First-principles data

formula  system  functional  remark  Hf 4f7/2 binding energy shift relative to the substrate peak [eV]
a-HfO$_2$ (6.7 F/nm²)  surface Hf atom (bonded to 3 O and 4 F, and to O of the adsorbate; 2.7 Å below the adsorbate-free surface's top heavy atom) beside intact adsorbed N2O, adsorbate coverage of 0.84 per nm²  PBEsol ΔSCF on r2SCAN+rVV10 geometries  its lab check passed, but had no case like this; one small patch, and a learned potential made the glass; the surface is metastable, as it has a lower form; less sure for a transition metal in a compound  0.88